DFT results

Calculations on a Mn-on-Zn substitution in monoclinic RbZn4(BO3)3 (P2/c) (Wyckoff position 4g (0.21, 0.33, 0.56)) with r2SCAN with HSE06 band edges yield a (2+/+) CTL above the VBM of 0.79 eV, a (2+/+) CTL below the CBM of 3.98 eV, a (+/0) CTL above the VBM of 1.66 eV and a (+/0) CTL below the CBM of 3.10 eV.
With DFT-HSE06, we obtain for a missing O atom in layered perovskite BaLa2In2O7 (on the 8j site with fractional coordinates 0.31, 0.31, 0.29) (remark: further charges may be stable) a (2+/+) CTL above the VBM of 2.88 eV, a (2+/+) CTL below the CBM of 1.20 eV, a (+/0) CTL above the VBM of 3.33 eV and a (+/0) CTL below the CBM of 0.76 eV.
With r2SCAN+rVV10 with HSE06 band edges, we obtain for interstitial Tb in KTbS2 (R-3m) a N_unpaired (excluding 4f, q = +3) of 0.00, a N_unpaired (excluding 4f, q = +2) of 1 and a N_unpaired (excluding 4f, q = 0) of 3.
Calculations on tetragonal copper aluminum disulfide (112) (P-4m2) (terminated by CuAlS2 over CuAlS2, from the bulk band edges) with DFT-r2SCAN yield an E_vac − E_VBM of 5.47 eV.
With DFT-r2SCAN, we obtain for orthorhombic scandium(III) selenide (001) (Fddd) (terminated by ScSe2 over Sc2Se2) an average surface stress (fxx + fyy)/2 (positive in tension) of 0.1 N/m.
Calculations on monoclinic Ni2RhTe3 (P2_1/m) with r2SCAN+rVV10 yield an exfoliation energy of 27.6 meV/Å², an exfoliation energy of 89 meV/atom, a Fermi-level DOS of the isolated layer of 0.58 per eV per atom, a work function of the layer of 4.55 eV and a single-layer thickness (outermost atoms, center to center) of 3.70 Å.
Calculations on a missing O atom in rhombohedral Y3InO6 (R-3) (18f site, fractional coordinates 0.03, 0.21, 0.4) with DD-RSH-CAM (remark: further charges may be stable) yield a (2+/+) CTL above the VBM of 3.85 eV, a (2+/+) CTL below the CBM of 2.72 eV, a (+/0) CTL above the VBM of 4.15 eV and a (+/0) CTL below the CBM of 2.43 eV.
Calculations on the (110) surface of inverse spinel Zn2SnO4 (Imma) (ending in half a plane of Zn over ZnSnO4) with DFT-r2SCAN yield a perpendicular relaxation of the outermost zinc atoms away from the slab's central plane of -0.73 Å.
With DFT-r2SCAN, we obtain for orthorhombic Hf2Ni3Si4 (001) (Cmce) (terminated by half a plane of Ni over Si) an average surface stress (fxx + fyy)/2 (positive in tension) of 1.4 N/m.
With r2SCAN with HSE06 band edges, we obtain for a Mg-on-Y substitution in monoclinic YSc5N6 (C2/m) (optimal growth conditions for forming the defect) a formation energy (EF = Eg/2) of 0.48 eV.
Calculations on a Bi self-interstitial in pucherite (bismuth vanadate) with r2SCAN with HSE06 band edges yield a no. of unpaired e⁻ (charge +5) of 0.00, a no. of unpaired e⁻ (charge +3) of 0.00, a no. of unpaired e⁻ (charge +1) of 0.00 and a no. of unpaired e⁻ (charge 0) of 1.
With DFT-r2SCAN, we obtain for tetragonal Eu5Pb3 (110) (I4/mcm) (terminated by half a plane of Eu2Pb2 over 2 Eu) a γ_surf of 0.79 J m⁻².
With r2SCAN with HSE06 band edges, we obtain for a Mg-on-Bi antisite defect in monoclinic Bi2MgO4 (C2/m) a zero-phonon line for electron capture in charge state 0 of 2.48 eV, a Franck–Condon shift for electron capture at charge 0 of 1.43 eV, a mean phonon energy Eph for capture of an electron by the 0 charge state of 43 meV, a lower limit of the Huang-Rhys parameter for electron capture at q = 0 of 33.0, a classical CC-diagram barrier to nonradiative electron trapping by a defect of charge 0 of 0.19 eV and an emission peak energy for radiative electron capture in charge state 0 of 1.05 eV.
Calculations on a neutral missing Si atom in CTGS (CTGS) (in the silicon-rich limit) with DFT-r2SCAN yield a defect formation energy of 12.17 eV.
Calculations on half-Heusler TaRhSn (110) (terminated by TaRhSn over TaRhSn, from the bulk band edges) with DFT-HSE06 yield an E_vac − E_VBM of 5.06 eV.
With DFT-r2SCAN, we obtain for a neutral missing Au atom in tetragonal Sc2Mg2Cu2AuZn (P-4m2) (in the gold-rich limit) a defect formation energy of 2.08 eV.